Calculations on the (0001) facet of Zr5Sb3 (P6_3/mcm) with r2SCAN+rVV10 yield a surface energy of 1.40 J/m2.